Computed values

amorphous In-Ga-Zn oxide (In:Ga:Zn = 3:2:1), O atom (bonded to 1 In, 1 Ga and 1 Zn; 3.21 Å from the defect) at interstitial H (charge +1; as a hydroxyl; nearest metals Ga at 2.5 Å, In at 2.7 Å, Zn at 2.8 Å, Ga at 3.1 Å and In at 3.1 Å)
functional: DFT-r2SCAN
remark: such values missed their lab check; a learned potential made the glass; includes a lasting rearrangement of the glass
quadrupole coupling C_Q of ¹⁷O: 6.07 MHz
field-gradient asymmetry η: 0.39

diffusion of the F interstitial or interstitialcy along the Σ5 (310)[001] symmetric tilt grain boundary in rock-salt TiN
functional: RPBE
remark: not checked against measurements
segregation energy from the same defect in bulk TiN (negative if bound): -5.04 eV